DFT results

formula  case  method  remark  result
(In, La)-codoped w-AlN with In on 12.5% and La on 12.5% of cation sites  stress-free, one quasi-random Al36In6La6N48 cell, lowest unconstrained path found for polarization reversal in 48 formula units  r²SCAN+rVV10  not checked against measurements  energy barrier for polarization reversal 46.7 meV per formula unit
Pca2₁ HfO₂ with 12.5% Ti on the cation sites  (111) film at 0% biaxial strain, one quasi-random Hf28Ti4O64 cell, lowest unconstrained path found for polarization reversal in 32 formula units  HSE06 on r²SCAN+rVV10 geometries  not checked against measurements; the saddle is unconfirmed  energy barrier for polarization reversal 11.6 meV per formula unit
Pca2₁ Hf₀.₅Zr₀.₅O₂ with an uncompensated oxygen-vacancy concentration of 1.56% of the O sublattice  (111) film at -2% biaxial strain, one quasi-random Hf16Zr16O63 cell, uniform polarization reversal through the tetragonal structure  DFT (PBEsol)  not checked against measurements  energy barrier for polarization reversal 51.3 meV per formula unit; energy of the switched state relative to the initial state, with the dopant sites unchanged 2.5 meV per formula unit; spontaneous polarization P_s (half the switched charge along c) 59.3 μC/cm2
(Sr, Ge)-codoped w-GaN with Sr on 4.17% and Ge on 4.17% of cation sites  stress-free, one quasi-random Ga44Sr2Ge2N48 cell, uniform polarization reversal through the layered hexagonal structure  DFT (PBEsol)  not checked against measurements  energy barrier for polarization reversal 451.8 meV per formula unit; energy of the switched state relative to the initial state, with the dopant sites unchanged 2.4 meV per formula unit; spontaneous polarization P_s (half the switched charge along c) 131.2 μC/cm2
ZrO₂:Be (Pca2₁, 3.12% cation-site substitution, 1.56% of O sites vacant for charge balance)  (111) film at 0% biaxial strain, one quasi-random Zr31BeO63 cell, lowest unconstrained path found for polarization reversal in 32 formula units  HSE06 on r²SCAN+rVV10 geometries  not checked against measurements  energy barrier for polarization reversal 18.4 meV per formula unit
Pca21 HfO₂ with S replacing 1.56% of the anions  stress-free, Hf32O63S cell, uniform polarization reversal through the tetragonal structure  r²SCAN+rVV10  not checked against measurements; the tetragonal structure is no minimum here, so the path may pass by others  energy barrier for polarization reversal 100.8 meV per formula unit; energy of the switched state relative to the initial state, with the dopant sites unchanged 0.1 meV per formula unit; spontaneous polarization P_s (half the switched charge along c) 55.9 μC/cm2
(Sr, Ge)-codoped w-GaN with Sr on 12.5% and Ge on 12.5% of cation sites  stress-free, one quasi-random Ga36Sr6Ge6N48 cell, uniform polarization reversal through the layered hexagonal structure  r2SCAN meta-GGA  not checked against measurements  energy barrier for polarization reversal 433.5 meV per formula unit; energy of the switched state relative to the initial state, with the dopant sites unchanged -6.0 meV per formula unit; spontaneous polarization P_s (half the switched charge along c) 125.5 μC/cm2
HfO₂:Y (Pca2₁, 6.25% cation-site substitution, 1.56% of O sites vacant for charge balance)  (111) film at -3% biaxial strain, one quasi-random Hf30Y2O63 cell, uniform polarization reversal through the tetragonal structure  DFT (PBEsol)  not checked against measurements  energy barrier for polarization reversal 37.1 meV per formula unit; energy of the switched state relative to the initial state, with the dopant sites unchanged 18.7 meV per formula unit; spontaneous polarization P_s (half the switched charge along c) 52.8 μC/cm2
HfO₂:Nd (Pca2₁, 6.25% cation-site substitution, 1.56% of O sites vacant for charge balance)  (111) film at 0% biaxial strain, one quasi-random Hf30Nd2O63 cell, uniform polarization reversal through the tetragonal structure  HSE06 on r²SCAN+rVV10 geometries  not checked against measurements; the tetragonal structure is distorted  energy barrier for polarization reversal 61.1 meV per formula unit
Hf₀.₅Zr₀.₅O₂:Be (Pca2₁, 3.12% cation-site substitution, 1.56% of O sites vacant for charge balance)  (111) film at 0% biaxial strain, one quasi-random Zr16Hf15BeO63 cell, uniform polarization reversal with oxygen crossing the cation planes, through Pbcm  r²SCAN+rVV10  not checked against measurements  energy barrier for polarization reversal 146.0 meV per formula unit; energy of the switched state relative to the initial state, with the dopant sites unchanged 0.9 meV per formula unit; spontaneous polarization P_s (half the switched charge along c) 71.3 μC/cm2; P_s along the film normal 41.5 μC/cm2
polar orthorhombic (Pca21) HfO2 with Ca on 6.25% of the cation sites and compensating vacancies on 3.12% of the O sites  (001) film at +2% biaxial strain, one quasi-random Hf30Ca2O62 cell, lowest unconstrained path found for polarization reversal in 32 formula units  DFT-LDA  not checked against measurements; the path passes a structure below both polar states; its saddle is one of uniform reversal  energy barrier for polarization reversal 38.4 meV per formula unit
wurtzite polymorph of ZnS  stress-free, uniform polarization reversal through the layered hexagonal structure  r2SCAN meta-GGA  not checked against measurements  energy barrier for polarization reversal 348.9 meV per formula unit